DFT results

NbReS4 in P-3m1 | PBE+D3(BJ) | ρ 6.298 g/cm^3 | mean nearest-neighbour distance 2.422 angstrom | length of lattice vector a 3.263 angstrom | cell length c 23.29 angstrom | average distance from the Nb site to its 6 nearest neighbors 2.455 angstrom
Zn3As2 in Pn-3m, at 1.5 GPa | PBEsol (remark: doubtful) | density of states within about 0.2 eV of the Fermi energy 0.164 states/eV per atom